Calculations on the Ru(acac)2(CO)2* → Ru(acac)2(CO)* + CO* step on ruthenium (10-15) bearing 5.9 adsorbed O atoms per nm² (1.69 nm² cell, acac: acetylacetonate) with harmonic transition-state theory on r2SCAN+rVV10//rev-vdW-DF2 (remark: the same calculation in rev-vdW-DF2 missed its lab check on clean surfaces' barriers; the layer rearranges into a higher form than its reference, and a lower one may exist; the search may have missed a lower arrangement of the layer; any barrier to entering the layer is left out; may be too fast, as any rise to the separated fragments isn't counted) yield a log10 of the reaction probability per collision from the gas (300 °C, if the layer doesn't block it) of 0.0. With harmonic transition-state theory on rev-vdW-DF2, we obtain for the decomposition of surface-bound HCHO to surface-bound HCO and H on Mo(110) with 1.8 coadsorbed CH2CHCHCH2 per nm² (in-plane cell area 1.12 nm²) (remark: this method missed its lab check on clean surfaces' barriers; the layer has a lower arrangement that the search missed; any barrier to entering the layer is left out) a log10 of the reaction probability per collision from the gas (300 °C, if the layer doesn't block it) of 0.0. With harmonic transition-state theory on optB88-vdW//rev-vdW-DF2, we obtain for the reaction Rh(acac)3* → Rh(CH3C(O)CHC(CH2)O)(acac)2* + H* on Rh(211) precovered with 10.1 H per nm² (1.78 nm² cell, acac: acetylacetonate) (remark: the same calculation in rev-vdW-DF2 missed its lab check on clean surfaces' barriers; any barrier to entering the layer is left out; may be too fast, as any rise to the separated fragments isn't counted) a log10 of the reaction probability per collision from the gas (300 °C, if the layer doesn't block it) of 0.0.